With r2SCAN on HSE06 geometries, we obtain for the nitrogen–gallium complex (N_O–Ga_In) in bixbyite indium(III) oxide [Ia-3, cubic] (charge +2, spin 1/2, on the In site with 6 O at a mean 2.19 Å, about C1 symmetry, nucleus: In with 5 O at 2.16 to 2.18 Å and 1 N at 2.54 Å, 2.54 Å from the atom with the most spin) an indium-115 quadrupole coupling constant eQV_zz/h of 157 MHz and a Voronoi spin population of the atom of -0.003 electrons.